First-principles data

According to DFT (r2SCAN), the (214) surface of V4O7 [P-1] (ending in 1.5 O (out of 2 O) over 0.5 O (out of 2 O) and V4O3) has a surface energy γ of 1.18 J m-2.
According to r2SCAN+rVV10, a (100) slab of ZnCd2Te2Se [Cmc21] (top layer CdTe, then ZnSe) has a surface energy γ of 0.37 J m-2.
According to DFT (r2SCAN), a (010) slab of CoFeCrGe [Imm2] (top layer CoFeCrGe, then CoFeCrGe) has a surface energy γ of 1.96 J m-2.
According to DFT (r2SCAN), a (10-11) slab of high-temperature Ba3YB3O9 (top layer half a layer of YO2, then 2 O) has a surface energy γ of 1.19 J m-2.
According to DFT (r2SCAN), a (110) slab of aluminium fluoride [Pm-3m] (top layer half a layer of F, then AlF) has a surface energy γ of 1.09 J m-2.
At the r2SCAN+rVV10 level, a (001) slab of GaSr3P3 [Cmce] (top layer Sr, then 2 Sr) shows a surface energy γ of 0.59 J m-2.
At the DFT (r2SCAN) level, the (010) surface of Zn3(AsO4)2 [P21/c] (ending in half a plane of Zn over O) shows a surface energy γ of 0.81 J m-2.
According to DFT (r2SCAN), a (110) slab of Pd5Ba2Ge4 [Cmce] (top layer Pd, then Ge and Ba) has a surface energy γ of 0.93 J m-2.
At the r2SCAN+rVV10 level, the (001) surface of Al2SnTe [I-42d] (ending in half a plane of Al over SnTe) shows a surface energy γ of 0.79 J m-2.
At the DFT (r2SCAN) level, a (11-20) slab of wurtzite aluminium phosphide (top layer AlP, then AlP) shows a surface energy γ of 0.94 J m-2.
At the DFT (r2SCAN) level, a (111) slab of Y2CaO4 [Fd-3m] (top layer half a layer of Y, then Ca) shows a surface energy γ of 1.51 J m-2.
According to r2SCAN+rVV10, a (110) slab of rock-salt yttrium antimonide (top layer YSb, then YSb) has a surface energy γ of 1.31 J m-2.
According to DFT (r2SCAN), a (001) slab of CuFeMnGe2 [Pmma] (top layer half a layer of Cu, then Fe) has a surface energy γ of 1.41 J m-2.
At the DFT (r2SCAN) level, a (10-10) slab of MnNbSi [P-62m] (top layer Nb, then Si) shows a surface energy γ of 2.75 J m-2.
At the DFT (r2SCAN) level, a (010) slab of Pt2Sr3O6 [C2/c] (top layer half a layer of Pt, then PtO4) shows a surface energy γ of 1.51 J m-2.
According to r2SCAN+rVV10, a (10-2) slab of SmRb3P2S8 [P21] (top layer Rb, then 2 S, S (out of PS2), Rb, PS (out of PS2) and P) has a surface energy γ of 0.25 J m-2.